First-principles data

crystal & symmetry & system & functional & remark & result \\
\hline
Ag$_5$Au$_2$ & I4/mmm & -2% biaxial strain parallel to (100) & PBEsol & doubtful & ΔE vs. the undeformed cell 9.351 meV atom⁻¹ \\
RhCo2Ru2Al5 & P4/mmm & - & TM & - & formation energy from the elements -0.71 eV/atom \\
In$_2$GaAs$_3$ & P$\bar{4}$m2 & - & HSE06 & - & calculated lowest direct bandgap 0.496 eV \\
MnNi$_7$ & R$\bar{3}$m & - & PBEsol & - & crystallographic density D$_x$ 9.138 g/cm3; average nearest-neighbour interatomic distance 2.461 Å; a 4.930 Å; c lattice constant 24.13 Å; mean bond length between the Ni site and its 12 nearest neighbours 2.464 Å \\